Simulation summary

SrYO(BO3) (Pnma) | r2SCAN shifted to the HSE06 gap | absorption threshold for vertical transitions at α = 1 μm⁻¹ 6.23 eV | calculated onset energy in excess of the band gap Eg 0.32 eV | absorption threshold for vertical transitions at α = 10 μm⁻¹ 7.45 eV | α_direct at λ = 589 nm 0.00 per μm | η_max of an ideal 0.5 μm thick solar cell (direct transitions only) 0.0 %
Yb7Ni4Sn13 (P4/m) | r²SCAN | calculated E_gap 0.00 eV
Ba3CdSb2O9 (P-3m1) | r2SCAN + spin-orbit coupling | spin-orbit-induced spin splitting in the valence band 0.00 meV | linear-in-k valence-band spin-splitting parameter 0.00 eV Å | conduction-electron spin splitting 0.00 meV | CB spin-splitting coefficient α 0.00 eV Å
Co3O3(PO4) (R3m) | r2SCAN+U | band gap pressure coefficient 18.6 meV/GPa | calculated derivative of the band gap with respect to ln V -2.86 eV | volume dependence of the magnetic moment, ∂ln m/∂ln V 0.14 | incompressibility K 154 GPa
Ni2FeGe (P4/mmm) | r²SCAN | mean Bader charge on nickel atoms -0.20 e | mean Bader charge on iron atoms 0.43 e | mean Bader charge on germanium atoms -0.03 e
LiCa3P2H (Pnma) | r²SCAN | number of electrons in occupied 3p states per P atom 5.0 | occupied P 3p band center relative to the valence band maximum -1.21 eV | number of electrons in occupied 1s states per H atom 1.6 | occupied H 1s band center relative to the valence band maximum -3.51 eV
Y4Te3Se4 (C2/m) | r2SCAN+rVV10 shifted to the HSE06 gap | static refractive index n(0) 2.76 | high-frequency dielectric constant ε∞ 7.60 | index of refraction n for 589 nm light 3.14 | long-wavelength refractive-index anisotropy 0.183 | Δn(589 nm) 0.437 | absorption threshold for vertical transitions at α = 1 μm⁻¹ 2.24 eV
La2SnSe5 (Pbam), 119Sn Mössbauer spectrum | r2SCAN+rVV10 | isomer shift at Sn nuclei (CaSnO3 or SnO2 standard) 1.66 mm/s | tin quadrupole splitting Δ -0.20 mm/s | tin electric field gradient (Vzz) 2.39 ×10²¹ V/m² | η of the EFG at Sn 0.40
WFe4Pd (F-43m) | r²SCAN | number of electrons in occupied 5d states per W atom 5.0 | EF-referenced center of mass of the occupied W 5d partial DOS -2.84 eV | number of electrons in occupied 3d states per Fe atom 6.8 | EF-referenced center of mass of the occupied Fe 3d partial DOS -2.67 eV | number of electrons in occupied 4d states per Pd atom 9.2 | EF-referenced center of mass of the occupied Pd 4d partial DOS -3.63 eV
MnNiZn (Imm2) | r²SCAN | real permittivity ε′ at 633 nm 1.5 | absorptive part ε2 of the complex permittivity for 633 nm light 14
double perovskite Cs2NaHoCl6 | r2SCAN+rVV10 | nearest-neighbour Ho–Cl distance 2.60 Å | nearest-neighbour Na–Cl distance 2.70 Å | nearest-neighbour Cs–Cl distance 3.75 Å
BaMnNiP2 (I-4m2) | r²SCAN | heat of formation -0.93 eV per atom
KLiZnP2O7 (Pmc21) | r²SCAN | number of electrons in occupied 3p states per K atom 6.0 | occupied K 3p band center relative to the valence band maximum -11.30 eV | number of electrons in occupied 3d states per Zn atom 9.9 | occupied Zn 3d band center relative to the valence band maximum -3.89 eV | number of electrons in occupied 3p states per P atom 1.1 | occupied P 3p band center relative to the valence band maximum -5.04 eV
KSrPmBr6 (P-31c) | HSE (remark: 4f levels left out) | calculated E_gap 5.45 eV
La2IrPd3In2 (P3m1) | r²SCAN | La 5d partial density of states at the Fermi level per eV per La atom 0.56 | La 4f partial density of states at the Fermi level per eV per La atom 0.057 | Ir 5d partial density of states at the Fermi level per eV per Ir atom 0.34 | Pd 4d partial density of states at the Fermi level per eV per Pd atom 0.15 | In 5s partial density of states at the Fermi level per eV per In atom 0.048 | In 5p partial density of states at the Fermi level per eV per In atom 0.48
NiPt8 (I4/mmm) | HSE | calculated E_gap 0.00 eV